Calculated properties

Crystal  Space group  System  Method  Remark  Result
c-BAs  -  hydrogen-vacancy pair (H(i)–Va(B)), charge-state-specific ground-state geometry  HSE06 hybrid DFT  not checked against measurements  lowest eigenvalue of the elastic dipole tensor in charge state 0 (positive for lattice expansion) 0.4 eV; second-largest principal component of the elastic dipole tensor for charge state 0 (positive if the defect expands the lattice) 0.4 eV; P_1 in the 0 charge state (elastic dipole principal values ordered P_1 ≥ P_2 ≥ P_3, positive for dilatation of the crystal) 8.5 eV
gas-phase oxidative addition Ru(C2H5)Cp(CO) + HI → RuH(C2H5)CpI(CO)  -  -  transition-state theory with Eckart tunneling on ωB97M-V//ωB97X-D3(BJ)  this method missed its lab check on rates; may be far slower at low pressure  high-pressure-limit log₁₀(reaction efficiency per collision) at 100 °C -6.3; high-pressure-limit log₁₀(reaction efficiency per collision) at 200 °C -5.7; high-pressure-limit log₁₀(reaction efficiency per collision) at 300 °C -5.3; high-pressure-limit log₁₀(reaction efficiency per collision) at 400 °C -5.0
bare (0001) face of ruthenium  -  reaction Hf(NEtMe)4 → C12H31HfN4* + H* (by C-H scission; Hf(NEtMe)4 = tetrakis(ethylmethylamido)hafnium) at a full inhibitor layer of bis(dimethylamino)dimethylsilane (bound by SiMe2(NMe2)2 → SiC6H17N2* + ½ H2; 1.9 per nm²), 1.57 nm² periodic slab model  optB88-vdW//r2SCAN+rVV10  not checked against measurements; the inhibitors move aside, over an unknown barrier  TS energy relative to separated reactants 0.35 eV; reaction barrier from the adsorbed state 1.40 eV; shift of the transition-state energy by the inhibitor, inhibited less uninhibited surface, each at its best site 2.97 eV; adsorbed-product state energy with respect to the isolated reactants -0.31 eV
monoclinic HfO2  P21/c  interstitial N next to interstitial N, charge -1, spin 1/2, about Ci symmetry, nucleus: O with 4 Hf at 2.13 to 2.24 Å, 3.97 Å from the atom with the most spin, mean of 2 alike  r2SCAN on HSE06 geometries  -  electric quadrupole interaction constant eQV_zz/h of O-17 0.56 MHz; Voronoi atomic spin population ρ 0.008 electrons
a single Cu adatom on W(110) with Ge in a quarter of its top layer  -  -  transition-state theory on PBEsol with r2SCAN+rVV10's prefactor  not checked against measurements; the added element's arrangement is assumed  jump rate per path along the easiest diffusion direction at 25 °C 96 s⁻¹; jump rate per path along the easiest diffusion direction at 100 °C 11000 s⁻¹; jump rate per path along the easiest diffusion direction at 250 °C 2.5e+06 s⁻¹; jump rate per path along the easiest diffusion direction at 400 °C 5.1e+07 s⁻¹
Si3N4 (amorphous, 4.3 NH2 + 4.3 NH per nm²)  -  surface N atom (bonded to 2 H and Si, and to Si of the adsorbate; donating an H bond to N; 0.1 Å above the adsorbate-free surface's top heavy atom) beside intact adsorbed Si2Cl6, coverage = 0.86/nm2  PBEsol ΔSCF on r2SCAN+rVV10 geometries  its lab check passed, but had no case like this; one small patch, and a learned potential made the glass; the surface is metastable, as it has a lower form  N 1s core ionization energy (relative to the vacuum level of the surface with no adsorbate, calibrated using one experimental peak) 404.03 eV; XPS chemical shift of N 1s from the substrate component 2.87 eV
Co  P63/mmc  (0001) cleavage through a layer of substitutional Si on Co sites, silicon sheet concentration 4.78/nm², equivalent to 1 in every 4 primitive planar cells, neutral supercell, split at an interlayer distance of 1.98 Å  r2SCAN on rescaled PBEsol geometries  not checked against measurements  relaxed W_sep (total for the two surfaces) 3.94 J/m²
an extra Al atom in hydrogenated amorphous silicon carbide (SiC:H) with 42% H  -  charge +1, mean over cells  HSE06 on r2SCAN geometries  not checked against measurements; the glass is a bond-switching model; a lower path may be missing  energy barrier to migrate 10 Å from the most stable site 3.10 eV